Calculations on AlGa2Ta (I-4m2) with SevenNet-l3i5 (machine-learned potential) yield a volume of 16.0 Å³ per atom.